| crystal | case | theory | remark | net spin magnetization summed over all As sites [electrons] | net spin magnetization summed over all Ga sites [electrons] | net spin magnetization summed over all Ir sites [electrons] |
|---|---|---|---|---|---|---|
| zinc blende gallium arsenide | Ir substitutional on Ga (IrGa), net charge 0, S = 1 spin state, roughly Cs-symmetric | r2SCAN on HSE06 geometries | the ground state is unsure | 0.75 | 0.37 | 0.89 |